compound	system	theory	remark	result
low-density amorphous SiO2 network	one N2 molecule, bottleneck geometry for a single cell: centre to nearest atom of the empty glass 2.89 Å, shortest guest–glass separation N···O 2.94 Å	transition-state theory on r2SCAN+rVV10	not checked against measurements; the glass is a bond-switching model; the top is approximate, as no saddle converged; uncertain by an order of magnitude or more; a real film may be far more permeable	log10 of the permeability in mol/(m s Pa) (that cell's, dilute gas, 25 °C) -12.4; log10 of the permeability in mol/(m s Pa) (that cell's, dilute gas, 200 °C) -13.0; log10 of the permeability in mol/(m s Pa) (that cell's, dilute gas, 400 °C) -13.2; log10 of the permeability in mol/(m s Pa) (that cell's, dilute gas, 900 °C) -13.3
porous OSG (SiCOH) with CH3/Si = 2/3 (Si27C18O45H54 cell)	one N2 molecule	transition-state theory on PBE0-D3(BJ) on r2SCAN+rVV10 geometries	not checked against measurements; the glass is a bond-switching model; may be far too high, as there is hardly a barrier; uncertain by an order of magnitude or more; a real film may be far more permeable; in some cells a lower path may be missing, or the top is approximate, as no saddle converged, or what the saddle joins is unconfirmed	log10 of the permeability in mol/(m s Pa) (dilute gas, 25 °C, median over 5 cells) -11.2; log10 of the permeability in mol/(m s Pa) (dilute gas, 200 °C, median over 5 cells) -11.8; log10 of the permeability in mol/(m s Pa) (dilute gas, 400 °C, median over 5 cells) -12.0